Calculations on He at a vacancy trap on the Ir sublattice of cubic IrAl [Pm-3m] (He with 8 Al and 6 Ir neighbors) with PBEsol on rescaled r2SCAN geometries (remark: not checked against measurements; the real crystal is probably full of vacancies, unlike this ideal one) yield a binding energy of interstitial He to the vacancy (positive if they attract, without zero-point energy) of 4.25 eV and a binding energy of interstitial He to the vacancy (positive if they attract, with zero-point energy from r2SCAN) of 4.28 eV.

With r²SCAN, we obtain for the He–vacancy complex in cubic Al [Fm-3m] (He adjacent to 12 Al) (remark: not checked against measurements) a binding energy of interstitial He to the vacancy (positive if they attract, without zero-point energy) of 2.70 eV and a binding energy of interstitial He to the vacancy (positive if they attract, with zero-point energy) of 2.71 eV.

With RPBE on rescaled r2SCAN geometries, we obtain for He trapped at a vacancy of Al in Ni3Al [Pm-3m] (He next to 12 Ni) (remark: not checked against measurements; run without spin, though r2SCAN would give the crystal moments) a binding energy of interstitial He to the vacancy (positive if they attract, without zero-point energy) of 2.71 eV and a binding energy of interstitial He to the vacancy (positive if they attract, with zero-point energy from r2SCAN) of 2.69 eV.

With r²SCAN, we obtain for He at a vacancy trap on the Co sublattice of cubic CoAl [Pm-3m] (He with 8 Al and 6 Co neighbors) (remark: not checked against measurements; run without spin, though r2SCAN would give the crystal moments) a binding energy of interstitial He to the vacancy (positive if they attract, without zero-point energy) of 3.78 eV and a binding energy of interstitial He to the vacancy (positive if they attract, with zero-point energy) of 3.78 eV.